First-principles data

compound & symmetry & theory & remark & energy of mixing from LuTi2Ga4 and LuTi2Al4 in the I4/mmm structure [meV/atom] \\
\hline
LuTi$_2$Al$_2$Ga$_2$ & Imm2, orthorhombic & WC & doubtful: it includes the strain energy of another functional's geometry & -2.176 \\